{"compound": "Ag2ZnSiTe4", "space_group": "I-4", "method": "DFT (r2SCAN)", "lattice thermal conductivity κ_a at 300 K from r2SCAN BTE calculations [W/mK]": 1.28, "component of the lattice thermal conductivity tensor along b at 300 K (DFT-r2SCAN, BTE) [W/mK]": 1.28, "lattice thermal conductivity along [001] at 300 K obtained by solving the BTE with r2SCAN force constants [W/mK]": 1.21, "thermal-conductivity-weighted median phonon mean free path at 300 K from r2SCAN BTE calculations [nm]": 60.1, "mean κ_lat at 300 K with no phonon–isotope scattering (r2SCAN phonon BTE) [W/mK]": 1.28, "relative weight of four-phonon processes in the scattering of heat-conducting phonons at 300 K (r2SCAN Boltzmann transport) [%]": 22.6}
{"compound": "IrAl3", "space_group": "P6_3/mmc, No. 194", "system": "gap: HSE06, wavelength: 193, period: 100, width: 30, height: 150", "method": "r2SCAN, with independent particles", "film n at 193 nm": 2.32, "Im(ñ) of the film at 193 nm": 2.98}
{"compound": "Ta5Al3B (21-30) surface", "space_group": "P6_3/mcm, No. 193", "method": "DFT (r2SCAN)", "work function [eV]": 4.67}
{"compound": "Cu2ZnSiTe3S", "space_group": "Cm", "method": "r2SCANh", "calculated minimum direct energy gap [eV]": 1.30, "bandgap calculated with spin–orbit coupling (SOC) [eV]": 1.07, "ρ_calc [g cm⁻³]": 5.46, "formation energy ΔE_cp relative to the most competing phases [meV per atom]": 36}
{"compound": "chalcopyrite MgSnAs2", "space_group": "I-42d", "system": "(103) surface", "method": "r2SCAN+rVV10", "surface energy per unit area [J/m2]": 0.84}
{"compound": "CdZn2S3", "space_group": "Cmc21", "method": "DFT (r2SCAN)", "volume per atom [A^3/atom]": 21.3}
{"compound": "RbMg4Bi3 (001) surface", "space_group": "P4/mmm, No. 123", "method": "r2SCAN+rVV10", "remark": "may be polar", "surface energy per unit area [J/m2]": 0.45}
{"compound": "AgBi3", "space_group": "Imm2", "method": "G0W0@r2SCAN", "G0W0 quasiparticle lifetime of electrons 2 eV above the Fermi level [fs]": 8.2, "inelastic mean free path of electrons at 2 eV from one-shot GW [nm]": 6.7, "inelastic mean free path of electrons at 5 eV from one-shot GW [nm]": 1.9, "G0W0 quasiparticle lifetime of holes 2 eV below the Fermi level [fs]": 7.1, "hole λ_inel (2 eV, G₀W₀) [nm]": 4.8}